Simulation summary

At the r2SCAN linear response level, cobalt trifluoride (space group C2/c) (transition: Néel) shows a T_N^MFA (linear response) of 471 K.